First-principles data

| formula | system | theory | remark | isotropic hyperfine parameter a(⁶⁹Ga) [MHz] | Ga-69 dipolar hyperfine constant A_dip (A∥ = A_iso + 2A_dip) [MHz] |
|---|---|---|---|---|---|
| GaN | Li dopant on a Ga site adjacent to an As dopant on a N site, charge +1, spin 1/2, about C1 symmetry, nucleus: Ga with 4 N at 1.90 to 1.97 Å, 3.22 Å from the atom with the most spin | r2SCAN on HSE06 geometries | a lower, rearranged state exists; the isotropic part lacks core polarization; in a test radical the isotropic part was over 25% off the all-electron value | -25.4 | -0.71 |